First-principles data

* orthorhombic yttrium fluoride in Pnma, orthorhombic: evGW0 from r2SCAN minimum direct band gap (evGW0) 12.79 eV
* Al3Y3La3LiSe14 in P3, trigonal: evGW0 from r2SCAN minimum direct band gap (evGW0) 3.69 eV
* AgBa2Li3Te4 in Pmc21, orthorhombic: evGW0 from r2SCAN minimum direct band gap (evGW0) 3.05 eV
* ZnSi8S in R3m, rhombohedral: evGW0 from r2SCAN minimum direct band gap (evGW0) 1.74 eV
* wurtzite magnesium telluride: evGW0 from r2SCAN minimum direct band gap (evGW0) 4.24 eV [measured: band gap = 3.49 eV (β, wurtzite, direct)]
* Li3Al4AsS6 in R3: evGW0 from r2SCAN minimum direct band gap (evGW0) 5.38 eV
* AlGePN4 in I212121, orthorhombic: evGW0 from r2SCAN minimum direct band gap (evGW0) 5.37 eV
* SrBa2O3 in Immm, orthorhombic: evGW0 from r2SCAN minimum direct band gap (evGW0) 4.37 eV
* Be2GeSiP4 in Pc, monoclinic: evGW0 from r2SCAN minimum direct band gap (evGW0) 2.16 eV
* Pt2HfS6 in P-31m: evGW0 from r2SCAN minimum direct band gap (evGW0) 2.29 eV
* LiBe2AlS4 in I-4: evGW0 from r2SCAN minimum direct band gap (evGW0) 5.21 eV